First-principles data

crystal & space group & system & method & result \\
\hline
Be$_2$MgO$_3$ & Imm2 & - & HSE06 & energy of formation -2.72 eV/atom \\
GaPSZn & Pmm2 & - & r2SCAN & energy of formation -0.67 eV/atom \\
Ca$_3$N$_3$Re & Cmcm & - & r2SCAN, harmonic & lowest optical phonon at Γ (negative if imaginary) by r2SCAN 99 cm⁻¹; highest phonon at Γ without the LO shift by r2SCAN 828 cm⁻¹; lowest phonon among the waves that double the cell (negative if imaginary) by r2SCAN 73 cm⁻¹; most imaginary phonon (negative, or 0 if there is none) by r2SCAN 0 cm⁻¹; top of the phonon spectrum by r2SCAN 828 cm⁻¹; mean phonon frequency by r2SCAN 298 cm⁻¹ \\
Pd4Au4Sb & I4/mmm & spin-orbit: if heavy & Ziman's formula (on r2SCAN's electron-phonon coupling, with PBEsol's spin-orbit correction) & rise of the phonon-limited resistivity with temperature at 300 K in r2SCAN, with any correction for spin-orbit coupling 0.343 % per K \\